Simulation summary

rutile GeO<sub>2</sub> (110) surface (P4<sub>2</sub>/mnm, tetragonal), d<sub>slab</sub> = 9.4 Å
functional: revPBE+D3(BJ)
IP: 7.49 eV

rhombohedral InAlAsBi (11-20) surface (R3m, rhombohedral), d<sub>slab</sub> = 20.1 Å
functional: r2SCAN+D3(BJ)
specific surface energy: 0.62 J m⁻²

rutile MnF<sub>2</sub> (P4<sub>2</sub>/mnm, tetragonal)
functional: DFT-r2SCAN
length of lattice vector a: 4.867 Å
unit-cell parameter c: 3.294 Å
measured: a = 4.873 Å (rutile)

monoclinic Al<sub>3</sub>CuNiCo (C2, monoclinic)
functional: DFT-PBEsol
near-Fermi-level density of states (DOS, window half-width ≈ 0.4 eV): 0.420 states/eV per atom

cubic GaZnMn<sub>6</sub>N<sub>2</sub> (Fm-3m, cubic)
functional: MACE-MPA-0 (machine-learned potential)
atomic volume: 11.1 Å³ per atom

hexagonal VAlO<sub>4</sub> (P6<sub>3</sub>mc, hexagonal)
functional: DFT-HSE06
theoretical max. energy gap near E<sub>F</sub>: 4.758 eV
theoretical E<sub>LUMO</sub> − E<sub>HOMO</sub>: 4.758 eV

orthorhombic FeSb<sub>2</sub> (Pnnm, orthorhombic)
functional: DFT-PBE
net spin moment: 0.32 μB/atom

tetragonal InCr<sub>2</sub> (100) surface (I4/mmm, tetragonal), d<sub>slab</sub> = 9.0 Å
functional: DFT-PBEsol
specific surface energy: 2.06 J m⁻²

triclinic ordered Mg<sub>0.625</sub>Zn<sub>0.375</sub>O (P-1, triclinic), Mg<sub>Zn</sub><sup>×</sup> (site 1 of 2), 32-atom simulation cell
functional: HSE06@PBE
theoretical max. energy gap near E<sub>F</sub>: 4.347 eV
theoretical E<sub>LUMO</sub> − E<sub>HOMO</sub>: 4.347 eV

orthorhombic SnOsS (100) surface (Pmn2<sub>1</sub>, orthorhombic), d<sub>slab</sub> = 6.1 Å
functional: PBE0@PBE
remark: doubtful: the step to a band edge, which was taken from another method's bands, may not hold here
IP: 5.10 eV

AuAgHg2 (Pmm2), Pd substituting for Au, under -1.5% of biaxial strain in the (001) plane (on the ordered crystal's own axes), 12.5% Pd
functional: DFT-PBEsol
length of lattice vector a: 3.012 Å
cell length b: 4.671 Å
unit-cell parameter c: 5.272 Å
mean distance between the dopant and its 12 nearest neighbours: 2.939 Å
volume change per atom: -0.799 %

Ba2LaTaO6 (C2/m), (010) surface, 6.1 Å film
functional: HSE06@PBE
theoretical E<sub>g</sub> (direct): 3.766 eV

beta-Li<sub>3</sub>PO<sub>4</sub>
functional: rSCAN
theoretical max. energy gap near E<sub>F</sub>: 6.750 eV
theoretical E<sub>LUMO</sub> − E<sub>HOMO</sub>: 6.750 eV
measured: Li3PO4 (γ, Pnma): band gap = 8.0 eV (single crystal)

trigonal Ti<sub>2</sub>ZrN<sub>3</sub> (P-3m1, trigonal)
functional: DFT-PBEsol
formation energy from the elements: -1.88 eV atom⁻¹

triclinic ordered YIn<sub>0.5</sub>Ga<sub>0.5</sub>AlN<sub>3</sub> (P1, triclinic)
functional: DFT-PBE
theoretical density: 5.005 g cm⁻³
average nearest-neighbor distance: 1.999 Å
length of lattice vector a: 5.348 Å
cell length b: 5.966 Å
unit-cell parameter c: 5.980 Å
avg. distance from Ga to its 4 NNs: 1.961 Å

orthorhombic AlScLuN<sub>3</sub> (010) surface (Imm2, orthorhombic), d<sub>slab</sub> = 6.8 Å
functional: DFT-r2SCAN
electron affinity (EA): 2.62 eV

triclinic ordered Ba<sub>0.5</sub>Sr<sub>0.5</sub>Hf<sub>0.25</sub>Zr<sub>0.75</sub>O<sub>3</sub> (P-1, triclinic)
functional: DFT-r2SCAN
conduction-band effective mass: 0.59 m₀

monoclinic ordered Ge<sub>0.5</sub>Si<sub>0.5</sub>P (010) surface (Cm, monoclinic), d<sub>slab</sub> = 3.5 Å
functional: BLYP
IP: 4.76 eV

hexagonal ordered Mg<sub>0.5</sub>Zn<sub>0.5</sub>Se (10-10) surface (P6<sub>3</sub>mc, hexagonal), d<sub>slab</sub> = 10.8 Å
functional: DFT-PBE
specific surface energy: 0.41 J m⁻²

β-Ge3N4 (P63/m), (0001) surface, 4.6 Å film
functional: DFT (LDA)
theoretical band-gap energy: 0.33 eV

rhombohedral ordered ZnSn<sub>0.5</sub>Ge<sub>0.5</sub>O<sub>3</sub> (R3, rhombohedral), F<sub>O</sub> (4-fold site), site fraction 1/24
functional: SevenNet-0 (machine-learned potential)
substitutional energy: -0.18 eV

rhombohedral Ga<sub>4</sub>C<sub>3</sub> (11-20) surface (R-3m, rhombohedral), d<sub>slab</sub> = 6.7 Å
functional: DFT-PBE
theoretical E<sub>g</sub> (direct): 0.837 eV

rhombohedral Nb<sub>2</sub>TaN<sub>3</sub> (10-10) surface (R32, rhombohedral), d<sub>slab</sub> = 5.9 Å
functional: rev-vdW-DF2
remark: doubtful: it includes the strain energy of another functional's geometry
specific surface energy: 3.33 J m⁻²

rhombohedral ordered Ge<sub>0.875</sub>Si<sub>0.125</sub> (R3, rhombohedral)
functional: DFT-PBE
remark: doubtful
near-Fermi-level density of states (DOS, window half-width ≈ 0.4 eV): 0.177 states/eV per atom